Formula & Space group & Case & Theory & Result & experimental value \\
\hline
Cs4BiNbCl12 & R-3m & - & WC & formation energy -1.9 eV per atom & - \\
GaAlO3 & Pm-3m & - & RPBE & density of states within about 0.2 eV of the Fermi level 0.466 states/eV per atom & - \\
silicon carbide & P3m1 & - & non-SCC DFTB (tight binding) & bulk modulus 197 GPa & SiC (3C, F-43m): bulk modulus 227 GPa (Raman) \\
Nb4As3P & P1 & P1 order with 38% unlike pairs & DFT (r2SCAN) & volume 17 Å³ per atom & - \\